* monoclinic Zn2As2O7 (space group C2/m): r2SCAN+rVV10 B_0 128 GPa
* tetragonal MgCoMnF6 (space group P42nm), element: Mn: r2SCAN+U+V mean Hubbard parameter U from r2SCAN linear-response calculations 4.49 eV, mean extended Hubbard parameter V for metal–ligand pairs (r2SCAN, linear response) 1.25 eV
* η-TiNi3 (space group P63/mmc): GGA-PBE magnetization M 0.0 μB per atom
* rhombohedral NaLu2AuTe4 (space group R3m): r²SCAN formation energy from the elements -1.2 eV per atom
* cubic Rb2LiLuF6 (space group Fm-3m): r2SCAN0 magnetization M 0.0 μB per atom
* RuSe2 (space group I-42d): r²SCAN magnetization M 0.0 μB per atom
* tetragonal RbPd2HgTl (space group I-4m2): r²SCAN B_0 50 GPa
* orthorhombic CsHgMnCl5 (space group Imma): r2SCAN+rVV10 volume per atom 28 Å3/atom
* rhombohedral P (space group R-3m): r2SCAN+rVV10 crystallographic density D_x 3.23 g/cm³, signed distance to the hull of all other phases (positive above) 140 meV atom⁻¹, density of states at the Fermi level 0.36 per eV per atom [expt.: P (molecular P4): density 1.82 g/cm³]
* LiCoFeF6 (space group P42nm): r2SCAN+U formation energy from the elements -2.7 eV per atom
* orthorhombic I (space group Pnma): r2SCAN+rVV10 formation energy from the elements 0.0 eV per atom
* hexagonal LiMn6Ga2Ge4 (space group P6/mmm): GGA-PBE volume per atom 14 Å3/atom